MgO, substitutional niobium impurity at the magnesium site, charge +2, spin 1/2, about D4h symmetry, nucleus: Mg with 6 O at 2.05 to 2.15 Å, 3.04 Å from the atom with the most spin, mean of 4 alike by PBEsol on HSE06 geometries -> magnesium-25 quadrupole coupling constant eQV_zz/h -1.55 MHz, spin density integrated over the atom's Voronoi cell 0.005 electrons
monoclinic HfO₂ (P2₁/c), defect pair of a substitutional magnesium impurity at the hafnium site and a substitutional sulfur impurity at the oxygen site, charge +1, spin 1/2, on the O site with 3 Hf at a mean 2.08 Å, about C1 symmetry, nucleus: Mg with 6 O at 2.00 to 2.47 Å and 1 S at 2.43 Å, part of the defect, 2.43 Å from the atom with the most spin by DD-PBE0 on HSE06 geometries (remark: this charge is never the stable one; the sign means little, as η is near 1) -> magnesium-25 quadrupole coupling constant eQV_zz/h -7.86 MHz